Calculated properties

Within r2SCAN+D3(BJ)-ATM, Mg3ZnSi4O12 [C2] (remark: doubtful: it includes the strain energy of another functional's geometry) is found to have an alloy formation enthalpy from the Ibam parent compounds ZnSiO3 and MgSiO3 of -2.118 meV atom⁻¹.